elemental silicon (space group Fd-3m), Si-site Ag impurity at the 30-degree Shockley partial dislocation, Burgers vector 1/6⟨112⟩, line along ⟨110⟩, glide plane (111), core structure: glide set, with its core atoms paired along the line, one defect per 15.4 Å of line | HSE06 on r2SCAN geometries (remark: the same calculation in r2SCAN missed its lab check) | binding energy to the dislocation (positive if they attract, Fermi level at mid-gap, charge -1 at the core and 0 in the bulk): 1.41 eV | binding energy to the dislocation (positive if they attract, charge +1): 1.42 eV | binding energy to the dislocation (positive if they attract, charge 0): 1.36 eV | binding energy to the dislocation (positive if they attract, charge -1): 1.62 eV